Simulation summary

ωB97X-D3(BJ) predicts that the transition state (HfI₄ + Si(NH₂)₄ → Hf(NHSi(NH₂)₃)I3 + HI, gas phase) (singlet path; second reactant: a molecular model of an amino group; surface modeled: silicon nitride) (remark: another of the model's groups binds in the highest saddle, which may lie too low) has a breaking hafnium–iodine bond distance of 3.21 Å, a Mayer bond index of the breaking Hf···I bond of 0.38, a breaking hydrogen–nitrogen bond distance of 1.95 Å, a Mayer bond index of the breaking H···N bond of 0.05, a Hf···N separation in the nascent bond of 2.11 Å and a Mayer bond order of the developing hafnium–nitrogen bond of 0.89.

r2SCAN on r2SCAN+rVV10 geometries gives an O atom (in C5H14AlO; bonded to H, C and Al; donating an H bond to O) of reacted AlMe2(OiPr) (turned into C5H14AlO (with H from the slab, on O)) on (111) face of TiN with a full O adlayer, one-third H-capped, occupying the positions of the missing next N layer (adsorption density 1.08 nm⁻²) (remark: an idealized termination; other products may be lower; the hole is probably overscreened in this small cell) an O Bader charge (core-hole state, incl. hole charge) of -0.80 e and an extra electrons in the adsorbate's Bader volumes with the core hole relative to the ground state (overestimate of charge transfer) of 0.25.

PBE0-D3(BJ) gives the gas-phase reaction Ru(Me-amd)2 + H2O → Ru(OH)(Me-amd) + HMe-amd (Me-amd: N,N'-dimethylacetamidinato) (remark: not checked against measurements) a heat of reaction at 298 K (ΔH, negative if exothermic) of 127.7 kJ/mol and a reaction entropy at a temperature of 298 K and a pressure of 1 bar of 45 J/(mol K).

LAK ΔSCF on r2SCAN geometries predicts that a Ga atom (neighbours O at 1.83, 1.85 and 1.93 Å; H at 1.57 Å; nearest metal Ga at 2.99 Å; 1.57 Å from the defect) at an O vacancy holding two H (charge 0; as two H on metals; the missing O was bonded to 2 Ga and 1 Zn; nearest metals Zn at 1.7 Å, Ga at 2.0 Å, Ga at 2.7 Å, Zn at 2.8 Å and Zn at 3.5 Å) in amorphous InGaZnO4 of low density (5.24 g/cm³) (remark: not checked against measurements; a learned potential made the glass; includes a lasting rearrangement of the glass) has a Ga 2p core-level shift (CLS) from the mean Ga binding energy in the pristine film of 0.22 eV.